BN: monolayer hexagonal BN with 3 C and 1 O added, and 3 B removed, structure 8c8579 by our DFT code (PBEsol) => E − E_initial -2.29 eV
ZnTe containing 10^17 P atoms/cm³, grown at 700 °C and anion richness 0.4 (0 = anion-poor, 1 = anion-rich) by our DFT code (r2SCAN) (remark: an upper limit) => log10 of the compensating charge density in cm⁻³ 12
CaMg₂F₆ [P3̄1m, no. 162] by HSE06 => computed bandgap 9.53 eV
ZnNiF₆ [P3̄1c, no. 163] by r2SCAN+rVV10 => heat of formation -2.04 eV/atom
CsZrSnF₇ [P1̄, no. 2], element: F, temperature: 800, vacancies: 0 by PET-MAD, by classical dynamics => log10 D*(F) at 800 K (value or upper limit, perfect crystal, universal-potential MD) -5.30 cm²/s, log₁₀ σ_ion of F (value or upper limit, 800 K, perfect crystal, uMLIP-MD) -0.62 S/cm, Ea for F diffusion (perfect crystal, uMLIP-MD) 0.29 eV
MgTaAsS(101̄0) surface [P6₃mc, no. 186] by r²SCAN => ionization potential (IP) 4.68 eV
AcTlSi [Imma, no. 74] by r²SCAN => cell volume per atom 28.2 A^3/atom
ErTa3S6 [P6322] by r²SCAN (remark: 4f moments left out) => magnetic moment per atom 0.00 μ_B/atom
Si: silicon with 1 As and 2 C added, and 2 Si removed, structure 9bf6d0 by our DFT code (PBEsol) => E − E_initial -0.36 eV
Ba₂MgB₆O₁₂ [R3̄, no. 148] by r2SCAN+rVV10 => heat of formation -2.91 eV/atom
HfMoRu2P2 [P21/m] by PBEsol => magnetic moment per atom 0.00 μ_B/atom
60 nm P-doped Si layer (1×10²¹ cm⁻³) on a substrate doped with In (1×10¹⁸ cm⁻³) after annealing at 1250 °C for 0.001 s with the interstitial concentration scaled by a factor of 0.6 by our DFT code (PBEsol) => sheet resistance Rsq 79.4 Ω/sq, active dopant conc. (surface) 42.6 10¹⁹ cm⁻³
ScSeBr [Pmmn, no. 59] by rev-vdW-DF2 => heat of formation -1.76 eV/atom
MgPd₃B [Pm3̄m, no. 221] by r²SCAN => ρ_calc 8.20 g cm⁻³, decomposition energy (negative if stable) 87 meV per atom, cohesive energy 4.49 eV/atom, density of states at the Fermi energy 0.62 per eV per atom
STF-type SiO2 at 309 K and 1.5 bar, 10% SF6 in N2 by our DFT code (PBE-D4) => adsorption selectivity 964
B1 YAs by PBE => magnetic moment per atom 0.00 μ_B/atom
Y₂O₂(CO₃) [Cm, no. 8] by r²SCAN => ρ_calc 4.65 g cm⁻³, decomposition energy (negative if stable) 88 meV per atom, cohesive energy 6.74 eV/atom
Co4Zn3Ge3 [C222] by r²SCAN => magnetic moment per atom 0.11 μ_B/atom
Ni4As5 [P-6m2] by r²SCAN => cell volume per atom 15.3 A^3/atom
defect complex in GaN obtained by removing 1 N and adding 1 Mg, 2 O and 1 H (q = −2, configuration 298850) by our DFT code (PBEsol) => E − E_initial 0.08 eV
GaP containing 10^18.5 Be atoms/cm³, grown at 480 °C and anion richness 0.8 (0 = anion-poor, 1 = anion-rich) by VASP (PBEsol) => log10 hole carrier concentration (cm-3) 18.41, log10 of the compensating charge density in cm⁻³ 12.64, log₁₀ of the solute saturation concentration in cm⁻³ 18.61, dopant supersaturation -0.0361 eV
Ac₃Mg₃Ni₂Ag(213̄1) surface [P6̄2m, no. 189], spin polarisation off by r²SCAN => surface energy per unit area 0.88 J m-2
HfBr2F2 [P4/mmm] by HSE06 => computed bandgap 3.81 eV
LaBiOSe2 [P4/nmm] by r2SCAN+rVV10 => heat of formation -1.94 eV/atom